DFT results

Crystal; System; Theory; ¹H isotropic hyperfine coupling constant [MHz]; Electron–nuclear dipolar coupling A_dip of ¹H (A∥ = A_iso + 2A_dip) [MHz]; Integrated spin magnetization in the atom's Voronoi volume [electrons]
zircon (ZrSiO4); H_{i}–Al_{Si} center, charge +1, spin 1/2, about C1 symmetry, nucleus: H with 1 O at 0.98 Å and 1 Zr at 2.53 Å, part of the defect, 2.53 Å from the atom with the most spin; DD-PBE0 on HSE06 geometries; 0.46; 3.83; 0.000
rock-salt magnesia; H_{i}–Ti_{Mg} center, charge 0, spin 1/2, about Cs symmetry, nucleus: H with 1 Ti at 1.62 Å and 3 Mg at 1.84 to 1.88 Å, part of the defect, 1.62 Å from the atom with the most spin; PBEsol on HSE06 geometries; -45.9; 13.5; 0.017